Within optB88-vdW, La3 Ru1 Sb1 (Pm-3m, cubic) is found to have an enthalpy of formation of -0.57 eV/atom.

Au1 F6 Mn1 (R-3, rhombohedral) was studied in PBEsol, where its enthalpy of formation equals -1.69 eV/atom.

Within r²SCAN, Al3 Cu2 Ni1 Y2 Zr1 (Amm2, orthorhombic) is found to have an enthalpy of formation of -0.53 eV/atom.

Ni3 P4 Pd1 Ru4 (P-43m, cubic) was studied in BEEF-vdW, where its enthalpy of formation equals -0.48 eV/atom.

Ti3NbPd2 (P4/mmm) was studied in optB86b-vdW (remark: doubtful: it includes the strain energy of another functional's geometry), where its enthalpy of formation equals -0.37 eV/atom.

Within MACE-MPA-0 (machine-learned potential), Mn4 Ni1 Pt3 (P4/mmm, tetragonal) is found to have an enthalpy of formation of -0.32 eV/atom.

Within MS-PBEl, Co1 Mg1 Mn1 Ni1 (F-43m, cubic) is found to have an enthalpy of formation of -0.06 eV/atom.

Within HSE06, Si6 V1 W2 (Fmmm, orthorhombic) (remark: doubtful: it includes the strain energy of another functional's geometry) is found to have an enthalpy of formation of -0.40 eV/atom.

C1 In1 Mo2 (R3m, rhombohedral) was studied in PET-MAD-S 1.6 (machine-learned potential), where its enthalpy of formation equals -0.05 eV/atom.

Within r2SCAN+rVV10, Al2 Ni4 Sc1 Ti1 (P4/mmm, tetragonal) is found to have an enthalpy of formation of -0.64 eV/atom.

Ca1 Ga1 La1 Mg1 (F-43m, cubic) was studied in PBEsol+D3, where its enthalpy of formation equals -0.35 eV/atom.

Within MACE-MPA-0 (machine-learned potential), O1 Sb2 Yb4 (I4/mmm, tetragonal) is found to have an enthalpy of formation of -1.76 eV/atom.

Within SevenNet-0 (machine-learned potential), Ge3 Pt1 Sr1 (I4mm, tetragonal) is found to have an enthalpy of formation of -0.64 eV/atom.

Al1 Cu1 Ni1 Zr1 (F-43m, cubic) was studied in mBEEF, where its enthalpy of formation equals -0.57 eV/atom.

Within r²SCAN, thallium hexafluorophosphate (R-3m, rhombohedral) is found to have an enthalpy of formation of -2.71 eV/atom.

Within PBEsol, KRbMg2Bi2 (P4mm) is found to have an enthalpy of formation of -0.50 eV/atom.

Within PBEsol, Ba1 Pd1 Te1 (F-43m, cubic) is found to have an enthalpy of formation of -0.98 eV/atom.

Within PBEsol, Ga1 N1 Ru1 Sr2 (P4/mmm, tetragonal) is found to have an enthalpy of formation of -0.40 eV/atom.

BaAu3Si (R3m) was studied in HSE06, where its enthalpy of formation equals -0.54 eV/atom.

Within r2SCAN+SOC, Ag1 La1 Te1 (P4/nmm, tetragonal) (remark: doubtful: it includes the strain energy of another functional's geometry) is found to have an enthalpy of formation of -1.04 eV/atom.

Fe5 Rh1 (C2/m, monoclinic) was studied in mBEEF (remark: doubtful: it includes the strain energy of another functional's geometry), where its enthalpy of formation equals -0.12 eV/atom.

Within HSE06, Pb2 S3 Se1 Sn2 (Cm, monoclinic) is found to have an enthalpy of formation of -0.46 eV/atom.

Li1 Se8 (P-1, triclinic) was studied in HSE06+D3(BJ), where its enthalpy of formation equals -0.06 eV/atom.

Within HSE06, Au1 Mn1 Ni1 (I4mm, tetragonal) (remark: not the ground state) is found to have an enthalpy of formation of -0.23 eV/atom.